formula & space group & case & functional & remark & result \\
\hline
Fe2Pd3Ni7 & Cmmm & - & EAM (force field) & - & shear modulus (Hill average) 52.10 GPa; Young's modulus (Hill average) 139.9 GPa; highest zone-centre vibration of the computed cell 276.0 cm⁻¹; energy of mixing from Fe5Ni7 and Pd5Ni7 in the Cmmm structure -12.44 meV/atom; Poisson's ratio (Hill average) 0.343; longitudinal speed of sound in a polycrystal 4.775 km/s \\
Hf$_{2}$SnS$_{5}$Se & - & indium incorporated on the hafnium sublattice (In$_\text{Hf}$) (next to 6 S) in a sheet, 1/6 substitution & rSCAN & doubtful & work function 6.82 eV \\
BaMnAs$_{2}$O$_{8}$(100) slab & C2/m, no. 12 & film 8.1 angstroms in thickness & PBEsol+DMFT & not the ground state & largest lasting moment of a d shell in the paramagnet 2.608 μB; largest instantaneous moment of a d shell 2.902 μB \\
Ir$_{2}$CuO$_{6}$(100) slab & P4$_{2}$/mnm, no. 136 & film 8.9 angstroms in thickness & r²SCAN & - & mean distance to the nearest neighbour 1.905 Å; distance between the film's outermost nuclei 8.861 Å; shortest distance between two atoms 1.820 Å \\
MgAl$_{2}$SnO$_{6}$ & R3, no. 146 & - & r²SCAN & - & mean electron mass 0.40 m_e \\
aluminum niobate & P2$_{1}$2$_{1}$2, no. 18 & neutral oxygen vacancy (V$_\text{O}$) (next to 1 Al and 2 Nb), 24 atoms per supercell, pure elements as reference & HSE06 & - & defect formation energy 6.53 eV \\
CaMgGa$_{2}$Al & I-4m2, no. 119 & - & MS0 & - & density of states within about 0.2 eV of the Fermi level 0.234 states/eV per atom \\
Hf$_{3}$CoGa$_{3}$(100) slab & C2/m, no. 12 & film 9.3 angstroms in thickness & HSE06 & - & density of states within about 0.2 eV of the Fermi level 0.477 states/eV per atom \\
Ti2CSb & R-3m & - & SevenNet-l3i5 (machine-learned potential) & - & shear modulus (Hill average) 42.81 GPa; Young's modulus (Hill average) 115.7 GPa; elastic constant C11 208.2 GPa; elastic constant C12 98.74 GPa; elastic constant C13 91.09 GPa; elastic constant C33 193.7 GPa \\
MnCo$_{2}$Al$_{4}$ & R-3m, no. 166 & - & HSE06 & - & density of states within about 0.4 eV of the Fermi level 0.279 states/eV per atom; largest spin moment on one atom 3.796 μB \\
Zr$_{6}$C$_{3}$N$_{2}$ & C2/m, no. 12 & - & OFR2 & - & density of states within about 0.4 eV of the Fermi level 0.306 states/eV per atom \\
K2TeBr4I2 & C2/m & - & MN15 & - & calculated band gap 3.97 eV \\